Computed values

Formula & Symmetry & Case & Functional & Remark & Result \\
\hline
wurtzite ZnO & P6$_3$mc & N$_{\mathrm{i}}$ defect, net spin 2 μB at charge +1 and 1 μB at charge 0 & HSE06 & from an extrapolated curve; such values missed their lab check & E$_{rel}$ (q = 0, from the q = +1 geometry) 1.22 eV; S (q = 0, from the q = +1 geometry) 30 \\
diamond-cubic Ge & Fd$\bar{3}$m & Vac$_{\mathrm{Ge}}$–Sn$_{\mathrm{Ge}}$ complex, net spin 1 μB at charge -1 and 0 μB at charge -2 & HISS & it has rearranged away from the named sites; depends on the cell's size; such values missed their lab check & E$_{rel}$ (q = -1, from the q = -2 geometry) 0.03 eV; S (q = -1, from the q = -2 geometry) 1.7; effective mode energy in charge state -1, one-dimensional -1/-2 configuration coordinate 17 meV; E$_{rel}$ (q = -2, from the q = -1 geometry) 0.03 eV; S (q = -2, from the q = -1 geometry) 1.7; effective mode energy in charge state -2, one-dimensional -1/-2 configuration coordinate 18 meV \\
diamond cubic Si & Fd-3m & S on Si's site next to interstitial C, net spin 1 μB at charge +1 and 0 μB at charge 0 & r2SCAN & the same atoms are lower as another defect; one charge would lose its carrier to a band; such values missed their lab check & E$_{rel}$ (q = +1, from the q = 0 geometry) 0.07 eV; S (q = +1, from the q = 0 geometry) 2.5; effective mode energy in charge state +1, one-dimensional +1/0 configuration coordinate 29 meV; E$_{rel}$ (q = 0, from the q = +1 geometry) 0.09 eV; S (q = 0, from the q = +1 geometry) 2.7; effective mode energy in charge state 0, one-dimensional +1/0 configuration coordinate 32 meV \\
α-quartz SiO2 & P3221 & Cu on Si's site, net spin 2 μB at charge -1 and 1 μB at charge -2 & HISS & such values missed their lab check & E$_{rel}$ (q = -1, from the q = -2 geometry) 1.12 eV; S (q = -1, from the q = -2 geometry) 26; effective mode energy in charge state -1, one-dimensional -1/-2 configuration coordinate 34 meV; E$_{rel}$ (q = -2, from the q = -1 geometry) 1.15 eV; S (q = -2, from the q = -1 geometry) 28; effective mode energy in charge state -2, one-dimensional -1/-2 configuration coordinate 33 meV \\
cubic InP & F$\bar{4}$3m & Ir$_{\mathrm{In}}$ defect, net spin 1 μB at charge +1 and 2 μB at charge 0 & HISS & the spin is unsure; such values missed their lab check & E$_{rel}$ (q = +1, from the q = 0 geometry) 0.21 eV; S (q = +1, from the q = 0 geometry) 13; effective mode energy in charge state +1, one-dimensional +1/0 configuration coordinate 15 meV; E$_{rel}$ (q = 0, from the q = +1 geometry) 0.21 eV; S (q = 0, from the q = +1 geometry) 13; effective mode energy in charge state 0, one-dimensional +1/0 configuration coordinate 15 meV \\
β-Si$_3$N$_4$ & - & Au$_{\mathrm{i}}$ defect, net spin 1 μB at charge 0 and 0 μB at charge -1 & DD-r2SCAN & such values missed their lab check & E$_{rel}$ (q = 0, from the q = -1 geometry) 0.87 eV; S (q = 0, from the q = -1 geometry) 13; effective mode energy in charge state 0, one-dimensional 0/-1 configuration coordinate 59 meV; E$_{rel}$ (q = -1, from the q = 0 geometry) 0.89 eV; S (q = -1, from the q = 0 geometry) 13; effective mode energy in charge state -1, one-dimensional 0/-1 configuration coordinate 60 meV \\
zinc-blende GaP & F-43m & W on Ga's site, net spin 1 μB at charge 0 and 0 μB at charge -1 & r2SCAN & such values missed their lab check & E$_{rel}$ (q = 0, from the q = -1 geometry) 0.08 eV; S (q = 0, from the q = -1 geometry) 2.7; effective mode energy in charge state 0, one-dimensional 0/-1 configuration coordinate 24 meV; E$_{rel}$ (q = -1, from the q = 0 geometry) 0.08 eV; S (q = -1, from the q = 0 geometry) 2.7; effective mode energy in charge state -1, one-dimensional 0/-1 configuration coordinate 24 meV \\
baddeleyite-type HfO$_2$ & - & Os$_{\mathrm{Hf}}$ defect, net spin 0 μB at charge -2 and 1 μB at charge -3 & HSE06 & a lower electronic state was found; one charge is never the lowest (negative U); such values missed their lab check & E$_{rel}$ (q = -2, from the q = -3 geometry) 2.17 eV \\